First-principles data

Experimentally, bulk CdGeP2 (chalcopyrite, I-42d) has a band gap of 1.72 eV. a (110)-oriented chalcopyrite cadmium germanium diphosphide surface in I-42d (6.1-Å-thick slab) was studied in HSE06@PBE, where its calculated minimum vertical band gap equals 1.181 eV.